Simulation summary

## molybdenum nickel phosphide (MoNiP2) [P63/mmc], spin-orbit: if heavy
r²SCAN results
300 K resistivity of 8-nm-wide square nanowires from r2SCAN, corrected for spin-orbit interaction where applicable: 41.2 μΩ·cm

## CaSc4B4ON2 [P3m1]
r²SCAN results
300 K resistivity of 8-nm-wide square nanowires from r2SCAN, corrected for spin-orbit interaction where applicable: 28.9 μΩ·cm
Drude relaxation time at room temperature (r2SCAN, with any spin-orbit correction): 23.0 fs
phonon-limited resistivity at 77 K from the Ziman formula (r2SCAN, including any spin-orbit correction): 0.66 μΩ·cm
ħω_p (r2SCAN, incl. any SOC correction): 3.01 eV
(1/ρ)(dρ/dT) of the phonon-limited resistivity at room temperature in r2SCAN with any SOC correction: 0.539 % per K
resistivity anisotropy ρ_max/ρ_min: 260.78